Calculated properties

Q: What does DFT-r2SCAN give for TaNbO<sub>4</sub> in C2/m, monoclinic?
A: The lattice thermal conductivity in its best direction at 300 K by the Boltzmann equation in r2SCAN is 14.74 W/(m K).

Q: What does DFT-r2SCAN give for Ca4Ni4Ge3 in Cmcm?
A: The net moment is 0.00 μB/atom.

Task: estimate the AMSET (on r2SCAN's bands) result for gold monoiodide in P4<sub>2</sub>/ncm, tetragonal.
Answer: mobility of electrons in the photodiode 49.1 cm²/(V s) and mobility of holes in the photodiode 65.0 cm²/(V s)

Task: estimate the r2SCAN+rVV10, from the Fermi surface result for NaSn4Se8 in R-3m.
Answer: mean plasma frequency 2.37 eV